Formula	Symmetry	System	Functional	Remark	Segregation energy per Fe atom from the bulk to the relaxed fracture surface (negative for an embrittler) [eV]	Relative change in relaxed work of separation with respect to the pure crystal [%]
cubic Mo	Im-3m, no. 229	cleavage along a (100) plane doped with Fe at Mo sites, Fe areal density 2.52 nm⁻², i.e. 1 per 4 in-plane primitive cells, uncharged cell, interlayer spacing 1.58 Å at the cut	PBEsol on rescaled r2SCAN geometries	the same calculation in r2SCAN missed its lab check; may be of another magnetic state; not fully relaxed	-0.95	-5.5